First-principles data

Q: What does PBEsol give for Bi1 Ge2 S6 Sb1 (space group Cm, No. 8)?
A: The mean atomic volume is 21 A^3/atom.